Computed values

| Formula | Case | Functional | O self-force constant (same in all directions) [eV/Å²] |
|---|---|---|---|
| B3 AlP | point defect O_i, charge -2 | DFT-HSE06 | 11.3 |